{"compound": "Si(001)–SiO2 interface model 2", "system": "O vacancy with added H (charge 0; spin moment 1 μB; 1.1 Å into the Si from the interface; nearest its centre are Si at 1.6 Å, H at 1.6 Å and Si at 1.7 Å) in a stack", "method": "PBEsol on HSE06 geometries", "remark": "atoms' shifts narrowly missed their lab check; one small model of the interface; the passivant doesn't stay bonded at the defect", "defect-induced O 1s BE shift in the initial-state approximation (one atom, 4.4 Å from the defect center) [eV]": 0.00, "initial-state Si 2p core-level shift (CLS) in binding energy due to the defect for a single atom at 4.5 Å from its centre (lower in value of 2 inequivalent sites there) [eV]": -0.06, "change in Si 2p binding energy on introducing the defect (initial-state model, single atom, higher in value of 2 kinds of site 4.5 Å from the defect centre) [eV]": 0.04, "defect-induced Si 2p BE shift in the initial-state approximation (one atom, 4.8 Å from the defect center) [eV]": -0.87, "defect-induced O 1s BE shift in the initial-state approximation (one atom, 4.8 Å from the defect center) [eV]": 0.01}
{"compound": "m-HfO2(001) on a-SiO2", "system": "O vacancy with 2 La in place of 2 Hf beside it (charge 0; 0.9 Å into the monoclinic HfO2 from the interface; nearest its centre are La at 1.9 Å, La at 2.0 Å and O at 2.1 Å) in a stack", "method": "PBEsol on HSE06 geometries", "remark": "atoms' shifts narrowly missed their lab check; one small model of the interface; includes a wider rearrangement of the stack", "initial-state O 1s core-level shift (CLS) in binding energy due to the defect for a single atom at 3.0 Å from its centre (lower in value of 2 inequivalent sites there) [eV]": -0.01, "change in O 1s binding energy on introducing the defect (initial-state model, single atom, higher in value of 2 kinds of site 3.0 Å from the defect centre) [eV]": 0.50, "defect-induced Si 2p BE shift in the initial-state approximation (one atom, 3.0 Å from the defect center) [eV]": -0.37, "initial-state O 1s core-level shift (CLS) in binding energy due to the defect for a single atom at 3.3 Å from its centre (lower in value of 2 inequivalent sites there) [eV]": -0.27, "change in O 1s binding energy on introducing the defect (initial-state model, single atom, higher in value of 2 kinds of site 3.3 Å from the defect centre) [eV]": 0.01, "defect-induced Si 2p BE shift in the initial-state approximation (one atom, 3.4 Å from the defect center) [eV]": 0.21}